{"compound": "CHfN3Ti3", "space_group": "Amm2", "method": "r2SCAN meta-GGA", "density of states within about 0.2 eV of the Fermi level [states/eV per atom]": 0.339}
{"compound": "LaMg5Y4", "space_group": "P4/mmm", "method": "DFT (PBEsol)", "density of states within about 0.2 eV of the Fermi level [states/eV per atom]": 1.224}
{"compound": "Zr6CN3", "space_group": "R3", "system": "+2.25% uniaxial strain along [0001]", "method": "r2SCAN meta-GGA", "density of states within about 0.2 eV of the Fermi level [states/eV per atom]": 0.605, "energy relative to the unstrained cell [meV/atom]": 6.952, "uniaxial stress, positive in tension [GPa]": 6.822}
{"compound": "MoReS2Se2", "space_group": "P-6m2", "method": "r2SCAN+rVV10", "density of states within about 0.2 eV of the Fermi level [states/eV per atom]": 0.381}
{"compound": "Al2Li3", "space_group": "R-3m", "method": "SCAN", "density of states within about 0.2 eV of the Fermi level [states/eV per atom]": 0.186}
{"compound": "AlCNbTi", "space_group": "P63mc", "method": "r2SCAN meta-GGA", "density of states within about 0.2 eV of the Fermi level [states/eV per atom]": 0.336}
{"compound": "MoS4Ti", "space_group": "P-6m2", "system": "in the unit cell of MoWS4", "method": "DFT-LDA", "remark": "doubtful", "density of states within about 0.2 eV of the Fermi level [states/eV per atom]": 0.178}
{"compound": "C3NbTaW", "space_group": "P3m1", "system": "-2.25% uniaxial deformation along [0001], cell otherwise fixed", "method": "r2SCAN meta-GGA", "density of states within about 0.2 eV of the Fermi level [states/eV per atom]": 0.367, "energy relative to the unstrained cell [meV/atom]": 10.01, "uniaxial stress, positive in tension [GPa]": -13.37}
{"compound": "full-Heusler Fe2MnSi", "method": "DFT (PBE)", "density of states within about 0.2 eV of the Fermi level [states/eV per atom]": 1.018, "mean Fermi velocity [10⁵ m/s]": 1.324, "spin polarisation near the Fermi level [%]": 97.67, "largest spin moment on one atom [μB]": 2.430}
{"compound": "TaSe2 (tantalum diselenide)", "space_group": "R-3m", "method": "r2SCAN+rVV10", "density of states within about 0.2 eV of the Fermi level [states/eV per atom]": 0.490, "mean Fermi velocity [10⁵ m/s]": 5.514}
{"compound": "Al3CoCuNi", "space_group": "Amm2", "method": "r2SCAN meta-GGA", "density of states within about 0.2 eV of the Fermi level [states/eV per atom]": 0.404}
{"compound": "AlCZr2 MAX phase", "system": "biaxially strained by -1% in the (0001) plane", "method": "r2SCAN+rVV10", "density of states within about 0.2 eV of the Fermi level [states/eV per atom]": 0.310}
{"compound": "AuIrLi", "space_group": "Imma", "system": "uniaxial strain ε = -2.4% along [100]", "method": "DFT (PBEsol)", "density of states within about 0.2 eV of the Fermi level [states/eV per atom]": 0.375, "uniaxial stress, positive in tension [GPa]": -6.795}
{"compound": "ordered Ge1.5Si0.5C", "space_group": "P3m1", "system": "at a pressure of 1 GPa", "method": "r2SCAN+SOC", "density of states within about 0.2 eV of the Fermi level [states/eV per atom]": 0.271}
{"compound": "Ag3AuCu2Sn2", "space_group": "Pm", "system": "+3% biaxial strain in the (010) plane", "method": "PW91", "density of states within about 0.2 eV of the Fermi level [states/eV per atom]": 0.275, "mean in-plane stress, positive in tension [GPa]": 2.413}
{"compound": "TiSi (titanium monosilicide)", "space_group": "Cmmm", "method": "DFT (PBEsol)", "density of states within about 0.2 eV of the Fermi level [states/eV per atom]": 0.539}
{"compound": "MnTe (manganese telluride)", "space_group": "P63/mmc", "system": "biaxially strained by +1% in the (11-20) plane", "method": "DFT-LDA", "density of states within about 0.2 eV of the Fermi level [states/eV per atom]": 0.502, "mean Fermi velocity [10⁵ m/s]": 2.809, "largest spin moment on one atom [μB]": 3.535, "observed": "unstrained MnTe (NiAs type, P63/mmc): ordered moment = 5 μB (for Mn)"}
{"compound": "N3Ta2Zr", "space_group": "P-3m1", "method": "DFT (PBEsol)", "density of states within about 0.2 eV of the Fermi level [states/eV per atom]": 0.388}
{"compound": "O4TiV", "system": "2D slab, +0.75% in-plane uniaxial strain perpendicular to the shortest lattice vector", "method": "DFT (PBEsol)", "density of states within about 0.2 eV of the Fermi level [states/eV per atom]": 0.544, "spin polarisation near the Fermi level [%]": 99.79, "largest spin moment on one atom [μB]": 0.936, "energy relative to the unstrained cell [meV/atom]": 0.517, "uniaxial stress, positive in tension [N/m]": 1.061}
{"compound": "ordered Hf0.5Ti0.5Si2", "space_group": "Amm2", "system": "biaxially strained by -1.5% in the (001) plane", "method": "DFT (PBE)", "density of states within about 0.2 eV of the Fermi level [states/eV per atom]": 0.230, "energy relative to the unstrained cell [meV/atom]": 6.839, "mean in-plane stress, positive in tension [GPa]": -4.788}
{"compound": "In2O (indium suboxide)", "space_group": "Pn-3m", "method": "r2SCAN meta-GGA", "density of states within about 0.2 eV of the Fermi level [states/eV per atom]": 0.411}
{"compound": "InIrTh", "space_group": "P-62m", "method": "DFT-LDA", "density of states within about 0.2 eV of the Fermi level [states/eV per atom]": 0.689}
{"compound": "GePd3Y", "space_group": "P4mm", "method": "DFT (PBE)", "density of states within about 0.2 eV of the Fermi level [states/eV per atom]": 0.563, "shear modulus (Hill average) [GPa]": 37.47, "Young's modulus (Hill average) [GPa]": 99.59, "elastic constant C11 [GPa]": 140.7, "elastic constant C12 [GPa]": 60.83, "elastic constant C13 [GPa]": 79.08}
{"compound": "Ni3PdPt4", "space_group": "P4mm", "method": "DFT-LDA", "density of states within about 0.2 eV of the Fermi level [states/eV per atom]": 1.722, "spin polarisation near the Fermi level [%]": -31.94, "largest spin moment on one atom [μB]": 0.603}
{"compound": "BaSnZrNbO6", "space_group": "P4mm", "method": "r2SCAN meta-GGA", "density of states within about 0.2 eV of the Fermi level [states/eV per atom]": 0.297}
{"compound": "LiTi3O4", "space_group": "Cmmm", "system": "at 15 GPa", "method": "DFT (PBE)", "density of states within about 0.2 eV of the Fermi level [states/eV per atom]": 0.411}
{"compound": "ScBN2", "space_group": "P-6m2", "system": "on the lattice of AlBN2", "method": "DFT (PBE)", "density of states within about 0.2 eV of the Fermi level [states/eV per atom]": 0.385, "mean Fermi velocity [10⁵ m/s]": 2.534}
{"compound": "Cu2Pt3", "space_group": "P-3m1", "method": "DFT (PBEsol)", "density of states within about 0.2 eV of the Fermi level [states/eV per atom]": 1.317}
{"compound": "AsCd3P", "space_group": "Cmme", "method": "r2SCAN meta-GGA", "density of states within about 0.2 eV of the Fermi level [states/eV per atom]": 0.120}
{"compound": "CoRh", "space_group": "R-3m", "method": "r2SCAN meta-GGA", "density of states within about 0.2 eV of the Fermi level [states/eV per atom]": 1.024, "mean Fermi velocity [10⁵ m/s]": 4.263, "spin polarisation near the Fermi level [%]": -62.59, "largest spin moment on one atom [μB]": 2.112}
{"compound": "Fe2Mn2Ni5Pt", "space_group": "P4mm", "system": "uniaxial strain ε = -0.5% along [001]", "method": "RPBE", "density of states within about 0.2 eV of the Fermi level [states/eV per atom]": 0.985, "spin polarisation near the Fermi level [%]": -48.13, "largest spin moment on one atom [μB]": 3.468}
{"compound": "CuNb", "space_group": "R-3m", "method": "r2SCAN+rVV10", "density of states within about 0.2 eV of the Fermi level [states/eV per atom]": 0.855}